Simulation summary

Crystal & Space group & Case & Method & Remark & ΔE$_{sub}$ [eV] \\
\hline
tetragonal Pt$_2$AgGa & P4/mmm, #123 & substitutional silicon impurity at the gallium site, on 1 of 8 sublattice sites & r2SCAN & - & 0.11 \\
tetragonal In$_2$Ga$_5$Sb$_7$ & I$\bar{4}$m2, #119 & substitutional cadmium impurity at the gallium site (site 1 of 3), on 1 of 10 sublattice sites & PBEsol & - & 0.55 \\
cubic tin dioxide & Pa$\bar{3}$, #205 & substitutional sodium impurity at the tin site, on 1 of 8 sublattice sites & PBEsol & - & 6.44 \\
3R-molybdenum disulfide & R3m, #160 & substitutional yttrium impurity at the molybdenum site, on 1 of 12 sublattice sites & r2SCAN+D3(BJ) & - & 0.51 \\
hexagonal Hf$_2$Zr$_2$Al$_3$ & P6/mmm, #191 & substitutional tantalum impurity at the zirconium site, on 1 of 12 sublattice sites & HSE06 & doubtful: it includes the strain energy of another functional's geometry & 0.74 \\
trigonal Ag$_5$Cu & P$\bar{3}$m1, #164 & substitutional lithium impurity at the copper site, on 1 of 4 sublattice sites & r2SCAN+rVV10 & - & -0.62 \\
wurtzite indium nitride & P6$_3$mc, #186 & substitutional manganese impurity at the indium site, on 1 of 18 sublattice sites & PET-OMat-S (machine-learned potential) & - & 0.51 \\
rhombohedral Ti$_3$VWC$_5$ & R3m, #160 & substitutional phosphorus impurity at the carbon site (site 4 of 5), on 1 of 20 sublattice sites & HSE06 & - & 0.65 \\
hexagonal KAg$_2$ & P6$_3$/mmc, #194 & substitutional hafnium impurity at the potassium site, on 1 of 12 sublattice sites & r2SCAN+D3(BJ)-ATM+SOC & doubtful: it includes the strain energy of another functional's geometry & 2.02 \\
cubic NiCuAl$_2$ & Fm$\bar{3}$m, #225 & substitutional zinc impurity at the aluminum site, on 1 of 16 sublattice sites & r2SCAN & - & 0.53 \\
triclinic MgCd$_3$Hg$_2$Te$_6$ & P1, #1 & substitutional zinc impurity at the mercury site (site 1 of 2), on 1 of 4 sublattice sites & SevenNet-0 (machine-learned potential) & - & -0.58 \\
tetragonal Mg$_2$Ir$_5$B$_2$As & P4/mbm, #127 & substitutional gallium impurity at the boron site, on 1 of 12 sublattice sites & optB88-vdW & doubtful: it includes the strain energy of another functional's geometry & 1.31 \\
In3Ga3S2Te4 & Cm & Pb substituting for Ga (site 2 of 3), 1 in 9 & OFR2 & doubtful: it includes the strain energy of another functional's geometry & 0.75 \\
orthorhombic Sc$_2$InAl$_3$N$_6$ & Pmm2, #25 & substitutional phosphorus impurity at the nitrogen site (next to 4 Al and 2 In), on 1 of 24 sublattice sites & PBEsol & doubtful: the cell isn't fully relaxed & 3.61 \\
orthorhombic Ba$_2$PtPd$_3$Ga$_4$ & C222, #21 & substitutional cadmium impurity at the palladium site (5-fold site), on 1 of 9 sublattice sites & optB88-vdW & doubtful: it includes the strain energy of another functional's geometry & 0.90 \\
Cu2ZnSiS4 & Pmn21 & Sb substituting for Cu, 1 in 8 & SG4 & doubtful: it includes the strain energy of another functional's geometry & 3.07 \\
trigonal ScPdP & P31m, #157 & substitutional gold impurity at the palladium site, on 1 of 9 sublattice sites & rMS-RPBEl & doubtful: it includes the strain energy of another functional's geometry & 1.11 \\
La3Ir2PtSn3 & P31m & Bi substituting for Sn, 1 in 9 & HSE06 & doubtful: it includes the strain energy of another functional's geometry & 0.29 \\
monoclinic Zr$_3$GeSi & C2/m, #12 & substitutional tin impurity at the silicon site, on 1 of 6 sublattice sites & LDA & doubtful: it includes the strain energy of another functional's geometry & 1.32 \\
cubic Mg$_3$CdS$_4$ & P$\bar{4}$3m, #215 & substitutional chlorine impurity at the sulfur site, on 1 of 16 sublattice sites & PET-OMAD-S (machine-learned potential) & - & 0.30 \\
Hg2STe & I-42d & Se substituting for S, 1 in 8 & PET-MAD-S 1.6 (machine-learned potential) & - & -0.09 \\
orthorhombic palladium monosilicide & - & substitutional cobalt impurity at the palladium site, on 1 of 16 sublattice sites & PBEsol & - & 0.06 \\
monoclinic Pt$_3$Ni$_5$Ge$_3$Si$_5$ & Cm, #8 & substitutional silver impurity at the nickel site (next to 3 Ge, 3 Ni, 1 Pt and 3 Si), on 1 of 10 sublattice sites & r2SCAN+rVV10 & doubtful: it includes the strain energy of another functional's geometry & 2.28 \\
L12 TiRh$_3$ & - & substitutional chromium impurity at the titanium site, on 1 of 8 sublattice sites & r2SCAN & - & 2.49 \\